DFT results

Crystal & Space group & System & Functional & Remark & Mean electron effective mass [electron masses] \\
\hline
LiInO$_2$ & I4$_1$/amd & -1.2% isotropic strain within the (001) plane & DFT-PBEsol & - & 0.28 \\
pyrochlore Cd$_2$Ta$_2$O$_7$ & - & +1.5% isotropic strain within the (110) plane & DFT-PBEsol & - & 0.30 \\
KLaSn$_2$O$_6$ & P4/mmm & - & DFT (LDA) & - & 0.21 \\
TaNbO$_5$ & P2/m & - & DFT-PBEsol & doubtful & 1.47 \\